{"compound": "HgZn4Te5", "space_group": "R3m", "system": "-1% uniaxial strain along [0001]", "method": "DFT (r2SCAN)", "average transverse strain [%]": 0.262}
{"compound": "Ag2HfS2Se", "space_group": "C2/m", "system": "+2% uniaxial strain along [010]", "method": "DFT (PBEsol)", "effective mass of electrons [m0]": 0.37}
{"compound": "NbPt2Se4Te2", "space_group": "Cm", "system": "+1% uniaxial strain along [010]", "method": "hybrid DFT (HSE06)", "electronic density of states near the Fermi level (within about 0.2 eV) [states/eV per atom]": 0.305}
{"compound": "Cs3ClBr2", "space_group": "P-3m1", "method": "DFT (r2SCAN)", "formation energy [eV per atom]": -2.16}
{"compound": "Co3Mo2Al", "space_group": "P4/mmm", "system": "on the lattice of Ti3Mo2Al", "method": "hybrid DFT (HSE06)", "net magnetization [μ_B/atom]": 1.02}
{"compound": "LuGd3Mn2Ga6", "space_group": "C2/m", "method": "PBE+U", "highest spin moment of any atom [μB]": 6.940}
{"compound": "CoRhAs2", "space_group": "Pmc21", "method": "PET-OMat-S (machine-learned potential)", "θ_D^el [K]": 369.3}
{"compound": "iron monoaluminide", "space_group": "Pm-3m", "method": "WC", "net magnetization [μ_B/atom]": 0.35}
{"compound": "Au5Si", "space_group": "C2/m", "method": "SevenNet-l3i5 (machine-learned potential)", "B_0 [GPa]": 100}
{"compound": "TiF3Cl", "space_group": "Pm-3m", "method": "LAK", "remark": "doubtful: the run may have ended in a false, metastable or unconverged electronic or spin state", "electronic density of states near the Fermi level (within about 0.2 eV) [states/eV per atom]": 1.420, "electron spin polarization in an energy window around E_F [%]": 10.62}
{"compound": "Mo3Au", "space_group": "Pm-3n", "method": "DFT (r2SCAN)", "formation energy [eV per atom]": 0.18}
{"compound": "H4SnNI3", "space_group": "R3", "method": "LAK", "hole effective mass m_h* harmonically averaged over directions [m0]": 0.616}
{"compound": "BaMgAg", "space_group": "P4/nmm", "method": "mBEEF", "cell volume per atom [Å³/atom]": 32.3}
{"compound": "TaTi4S6Se4", "space_group": "P3m1", "method": "BEEF-vdW", "remark": "doubtful: it includes the strain energy of another functional's geometry", "formation energy [eV per atom]": -1.18}
{"compound": "Pt2CoAl2", "space_group": "I4/mmm", "system": "on the lattice of Ru2CoAl2", "method": "TASK", "net magnetization [μ_B/atom]": 0.39}
{"compound": "La8W2Te4SeS", "space_group": "C2/m", "method": "r2SCAN+SOC", "calculated band gap E_g [eV]": 0.00}
{"compound": "V2Sn3S6Se4", "space_group": "P3m1", "method": "TM", "net magnetization [μ_B/atom]": 0.14}
{"compound": "Sc2TiPd", "space_group": "P4/mmm", "method": "N12-SX", "electronic density of states near the Fermi level (within about 0.2 eV) [states/eV per atom]": 0.723, "average Fermi velocity [10⁵ m/s]": 4.517}
{"compound": "La4CSeS", "space_group": "Imma", "method": "PET-MAD-S 1.6 (machine-learned potential)", "remark": "without LO-TO splitting", "maximum zone-center phonon frequency (no LO-TO splitting) [1/cm]": 305}
{"compound": "Pt2Ni3", "space_group": "Immm", "method": "PET-OMat-S (machine-learned potential)", "cell volume per atom [Å³/atom]": 12.9}
{"compound": "NbAu7", "space_group": "Fm-3m", "method": "PET-OMat-S (machine-learned potential)", "polycrystalline longitudinal sound velocity [km/s]": 3.120, "aggregate shear-wave velocity V_S [km/s]": 0.976, "θ_D^el [K]": 126.3}
{"compound": "SnW2Se4Te2", "space_group": "P3m1", "method": "DFT (r2SCAN)", "electronic density of states near the Fermi level (within about 0.2 eV) [states/eV per atom]": 0.190}
{"compound": "U2RhCd8", "space_group": "P4/mmm", "method": "DFT (r2SCAN)", "calculated band gap E_g [eV]": 0.00}
{"compound": "C6Al2Cl10N2S4", "space_group": "P-1", "system": "at 4.5 GPa", "method": "r2SCAN+D3(BJ)", "effective mass of electrons [m0]": 1.74}
{"compound": "B2 cesium bromide", "system": "-1.6% biaxial strain in the (110) plane", "method": "DFT (LDA)", "effective mass of electrons [m0]": 0.49}
{"compound": "InGa2TeSe2", "system": "sheet, +2% uniaxial strain in its plane, at right angles to a shortest lattice vector", "method": "SCAN", "remark": "doubtful", "ionisation energy [eV]": 5.43}
{"compound": "Ir4Au5Ni", "space_group": "P4/mmm", "method": "DFT (r2SCAN)", "cell volume per atom [Å³/atom]": 15.5}
{"compound": "In2AlP2As", "space_group": "P3m1", "system": "+1.6% biaxial strain in the (0001) plane, other dimensions held", "method": "r2SCANh", "calculated lowest direct band-gap energy E_dir [eV]": 1.444}
{"compound": "Zn2Cd2SSe3", "space_group": "P-421m", "system": "on the lattice of Mg2Zn2SSe3", "method": "hybrid DFT (HSE06)", "average nearest-neighbour interatomic distance [Å]": 2.435, "⟨d_NN⟩ (Cd site, 4-fold coordination) [Å]": 2.568}
{"compound": "MgMnSe2", "space_group": "P-4m2", "system": "+2% biaxial strain in the (001) plane, other dimensions held", "method": "mTASK", "net magnetization [μ_B/atom]": 1.25}
{"compound": "TiPt2S5Se", "space_group": "Cm", "system": "+1.5% uniaxial strain along [100]", "method": "r2SCAN+D3(BJ)", "first-shell Ti bond distance (max.) [Å]": 2.607, "average transverse strain [%]": -0.298}
{"compound": "Zn2LiGaSe4", "space_group": "Amm2", "method": "PBE0", "calculated band gap E_g [eV]": 1.87}